{"compound": "free-standing (001) slab of tetragonal (P42/nmc) HfO₂ with 6 cation layers", "system": "indexed on a 3.6 × 3.6 × 5.2 Å cell, at +3% biaxial strain, bare, held to its symmetry", "method": "r2SCAN+rVV10", "remark": "not checked against measurements; keeps its phase only while its symmetry is held", "effective coordination number in cation layer 1 (counted from the surface, mean of both faces)": 4.6, "effective coordination number in cation layer 2 (counted from the surface, mean of both faces)": 5.7, "effective coordination number in cation layer 3 (counted from the surface, mean of both faces)": 6.1}
{"compound": "a free-standing (010) film of 8 cation layers cut from polar orthorhombic (Pca21) ZrO2", "system": "polar axis c, bare", "method": "r2SCAN+rVV10", "remark": "not checked against measurements", "effective coordination number in cation layer 1 (counted from the surface, mean of both faces)": 5.4, "effective coordination number in cation layer 2 (counted from the surface, mean of both faces)": 6.8, "effective coordination number in cation layer 3 (counted from the surface, mean of both faces)": 6.8, "effective coordination number in cation layer 4 (counted from the surface, mean of both faces)": 6.8}